Calculated properties

HSE run on amorphous Y–O (40 at.% Y and 60 at.% O), W_Y, mean of the individual site values (remark: this method failed its lab check; a learned potential made the glass) finished: effective Hubbard U in charge state +2 = 0.60 eV, effective Hubbard U in charge state +1 = 0.35 eV, effective Hubbard U in charge state 0 = 0.59 eV
HSE run on amorphous Sc–O (40 at.% Sc and 60 at.% O), V_O, mean of the individual site values (remark: this method failed its lab check; a learned potential made the glass) finished: effective Hubbard U in charge state +1 = 0.11 eV, effective Hubbard U in charge state 0 = 0.75 eV, effective Hubbard U in charge state -1 = 0.26 eV
HSE run on amorphous Zr–O (33.3 at.% Zr and 66.7 at.% O), Ta_Zr, mean of the individual site values (remark: this method failed its lab check; a learned potential made the glass) finished: effective Hubbard U in charge state 0 = 0.28 eV
HSE run on amorphous InGaZnO4, Te on In's site, mean over sites (remark: this method failed its lab check; a learned potential made the glass) finished: effective Hubbard U in charge state +2 = -0.93 eV, effective Hubbard U in charge state +1 = 2.56 eV
HSE run on amorphous Al–O (40 at.% Al and 60 at.% O), Mn_Al, mean of the individual site values (remark: this method failed its lab check; a learned potential made the glass) finished: effective Hubbard U in charge state 0 = 1.86 eV
HSE run on amorphous SiO2, interstitial Cu, mean over sites (remark: this method failed its lab check; a learned potential made the glass; HSE06 spreads holes too much in silica) finished: effective Hubbard U in charge state +1 = 4.70 eV, effective Hubbard U in charge state 0 = 0.46 eV
HSE run on amorphous Nb–O (28.6 at.% Nb and 71.4 at.% O), Ag_Nb, mean of the individual site values (remark: this method failed its lab check; a learned potential made the glass; only 3 of 6 sites gave a value) finished: effective Hubbard U in charge state -3 = 0.46 eV
HSE run on amorphous SrTiO3, interstitial C, mean over sites (remark: this method failed its lab check; a learned potential made the glass; only 3 of 6 sites gave a value) finished: effective Hubbard U in charge state +3 = -1.79 eV, effective Hubbard U in charge state +2 = 2.10 eV
HSE run on amorphous TiO2, interstitial Fe, mean over sites (remark: this method failed its lab check; a learned potential made the glass) finished: effective Hubbard U in charge state +3 = 1.47 eV
HSE run on amorphous La2O3, Fe on La's site, mean over sites (remark: this method failed its lab check; a learned potential made the glass) finished: effective Hubbard U in charge state 0 = 1.98 eV, effective Hubbard U in charge state -1 = 1.20 eV
HSE run on amorphous Hf–Si–N–O (18.2 at.% Hf, 18.2 at.% Si, 18.2 at.% N and 45.5 at.% O), B_i, mean of the individual site values (remark: this method failed its lab check in oxides; a learned potential made the glass) finished: effective Hubbard U in charge state +2 = -1.19 eV
HSE run on amorphous La2Si2O7, H on O's site, mean over sites (remark: this method failed its lab check; a learned potential made the glass) finished: effective Hubbard U in charge state 0 = -1.29 eV
HSE run on amorphous In2O3, Pt on In's site, mean over sites (remark: this method failed its lab check; a learned potential made the glass; only 2 of 6 sites gave a value) finished: effective Hubbard U in charge state -1 = 1.04 eV, effective Hubbard U in charge state -2 = -0.57 eV
HSE run on amorphous Si–N–O (40 at.% Si, 40 at.% N and 20 at.% O), Ni_i, mean of the individual site values (remark: this method failed its lab check in oxides; a learned potential made the glass) finished: effective Hubbard U in charge state +1 = 1.98 eV
HSE run on amorphous Al–Hf–O (25 at.% Al, 12.5 at.% Hf and 62.5 at.% O), Cu_Hf, mean of the individual site values (remark: this method failed its lab check; a learned potential made the glass; only 1 of 6 sites gave a value) finished: effective Hubbard U in charge state -1 = 1.20 eV
HSE run on amorphous Hf–O (33.3 at.% Hf and 66.7 at.% O), Ag_i, mean of the individual site values (remark: this method failed its lab check; a learned potential made the glass) finished: effective Hubbard U in charge state +1 = 3.68 eV, effective Hubbard U in charge state 0 = -0.45 eV
HSE run on amorphous Si3N4, Cr on Si's site, mean over sites (remark: this method failed its lab check in oxides; a learned potential made the glass) finished: effective Hubbard U in charge state -1 = 1.66 eV
HSE run on amorphous Ta–O (28.6 at.% Ta and 71.4 at.% O), Br_O, mean of the individual site values (remark: this method failed its lab check; a learned potential made the glass; only 3 of 6 sites gave a value) finished: effective Hubbard U in charge state 0 = -0.06 eV
HSE run on amorphous Al–N (50 at.% Al and 50 at.% N), Mo_Al, mean of the individual site values (remark: this method failed its lab check in oxides; a learned potential made the glass) finished: effective Hubbard U in charge state +2 = 0.85 eV, effective Hubbard U in charge state +1 = 1.04 eV, effective Hubbard U in charge state 0 = 0.64 eV
HSE run on amorphous Si–N–O (36.4 at.% Si, 18.2 at.% N and 45.5 at.% O), Mo_Si, mean of the individual site values (remark: this method failed its lab check in oxides; a learned potential made the glass; HSE06 spreads holes too much in silica) finished: effective Hubbard U in charge state +1 = 2.03 eV, effective Hubbard U in charge state 0 = 1.96 eV
HSE run on amorphous Al2SiO5, N on O's site, mean over sites (remark: this method failed its lab check; a learned potential made the glass; HSE06 spreads holes too much in silica) finished: effective Hubbard U in charge state 0 = 1.03 eV
HSE run on amorphous WO3, Cl on O's site, mean over sites (remark: this method failed its lab check; a learned potential made the glass; only 1 of 6 sites gave a value) finished: effective Hubbard U in charge state 0 = 0.72 eV